According to r2SCAN, the ThAl₄C₄ (1 3 0) surface [I4/m, tetragonal] has an E_vac − E_VBM of 4.24 eV.
At the r2SCAN+U level, the BaMn₂Fe₄O₁₁ (0 1 0) surface [Cc, monoclinic] shows an E_vac − E_VBM of 5.62 eV.